Computed values

Si<sub>7</sub>C(100) (#121), 5.2 Å film by DFT-r2SCAN => ionisation energy 4.5 eV
Cs<sub>2</sub>AgVS<sub>4</sub>(010) (#70), 17.4 Å film by DFT-HSE06 => ionisation energy 5.0 eV